[r2SCAN meta-GGA] interstitial H near the Al2O3–InP(001) interface (In-terminated InP), 4.4 Å into the amorphous Al2O3 from interface 1, the upper cation-terminated (001) face of InP against Al2O3, bonded to 1 O at charge +1, bonded to 2 Al at charge -1 (remark: one site in one model; a metastable level in HSE06; the same calculation in HSE06 missed its lab check): E(0/-1) − EV, with EV of InP = 0.34 eV